First-principles data

We ran DFT (r2SCAN) on Ag3Au5 (space group Amm2) and found that its enthalpy of formation is -0.06 eV atom⁻¹. We ran MS-PBEl on Sc2SeS (space group R-3m) and found that its enthalpy of formation is -1.74 eV atom⁻¹. We ran optB88-vdW on LaGaSe2 (space group P21) and found that its enthalpy of formation is -1.47 eV atom⁻¹. When WV3C4 (space group Pmm2) is calculated with DFT (r2SCAN), the enthalpy of formation is -0.17 eV atom⁻¹. We ran PET-OMat-S+D3(BJ) (machine-learned potential) on KNa2TlBr4 (space group P2/m) and found that its enthalpy of formation is -1.67 eV atom⁻¹. When BaPb3Te4 (space group Cmmm) is calculated with DFT (PBEsol), the enthalpy of formation is -0.70 eV atom⁻¹. We ran MS0 on CsKNa2S2 (space group P4mm) and found that its enthalpy of formation is -1.21 eV atom⁻¹. We ran DFT (PBEsol) on NdRuSi3 (space group I4mm) and found that its enthalpy of formation is -0.75 eV atom⁻¹.